Simulation summary

formula, symmetry, method, result
perovskite MnRbF₃, -, r2SCAN+U shifted to the HSE06 gap, onset of direct absorption at 10 per μm 7.81 eV; direct absorption at 589 nm 0.00 per μm; efficiency of an ideal solar cell 0.5 μm thick by direct absorption 0.0 %
TaNiCu₂O₆, P1, r2SCAN+U shifted to the HSE06 gap, onset of direct absorption at 10 per μm 1.82 eV; efficiency of an ideal solar cell 0.5 μm thick by direct absorption 26.4 %
YAgCs₂I₆, Fm3̄m, r2SCAN+rVV10 shifted to the HSE06 gap, onset of direct absorption at 10 per μm 3.99 eV; direct absorption at 589 nm 0.00 per μm; efficiency of an ideal solar cell 0.5 μm thick by direct absorption 0.1 %
Rb2KRhF6, Fm-3m, r2SCAN shifted to the HSE06 gap, onset of direct absorption at 10 per μm 8.25 eV; direct absorption at 589 nm 0.00 per μm; efficiency of an ideal solar cell 0.5 μm thick by direct absorption 0.0 %
CsCl-type CsI, -, r2SCAN shifted to the HSE06 gap + spin-orbit coupling, onset of direct absorption at 10 per μm 5.26 eV; direct absorption at 589 nm 0.00 per μm; efficiency of an ideal solar cell 0.5 μm thick by direct absorption 0.0 %
Rb2CoMnCl6, R-3m, r2SCAN+U shifted to the HSE06 gap, onset of direct absorption at 10 per μm 4.70 eV; direct absorption at 589 nm 0.00 per μm; efficiency of an ideal solar cell 0.5 μm thick by direct absorption 0.0 %
LuNaRb₂Cl₆, Fm3̄m, r2SCAN+rVV10 shifted to the HSE06 gap, onset of direct absorption at 10 per μm 6.92 eV; direct absorption at 589 nm 0.00 per μm; efficiency of an ideal solar cell 0.5 μm thick by direct absorption 0.0 %
CeNiF6, Fm-3m, r2SCAN+U shifted to the HSE06 gap, onset of direct absorption at 10 per μm 3.43 eV; direct absorption at 589 nm 0.00 per μm; efficiency of an ideal solar cell 0.5 μm thick by direct absorption 1.8 %
VCaRb₂Cl₆, Fm3̄m, r2SCAN+U+rVV10 shifted to the HSE06 gap, onset of direct absorption at 10 per μm 5.40 eV; direct absorption at 589 nm 0.00 per μm; efficiency of an ideal solar cell 0.5 μm thick by direct absorption 0.0 %
Cs2PaAt6, Fm-3m, r2SCAN+rVV10 shifted to the HSE06 gap, onset of direct absorption at 10 per μm 4.79 eV; direct absorption at 589 nm 0.00 per μm; efficiency of an ideal solar cell 0.5 μm thick by direct absorption 0.1 %
CuYCs₂Br₆, Fm3̄m, r2SCAN+rVV10 shifted to the HSE06 gap, onset of direct absorption at 10 per μm 4.42 eV; direct absorption at 589 nm 0.00 per μm; efficiency of an ideal solar cell 0.5 μm thick by direct absorption 0.0 %
N₈H₈NaRhO₁₂, Fm3̄, r2SCAN shifted to the HSE06 gap, onset of direct absorption at 10 per μm 5.00 eV; direct absorption at 589 nm 0.00 per μm; efficiency of an ideal solar cell 0.5 μm thick by direct absorption 0.0 %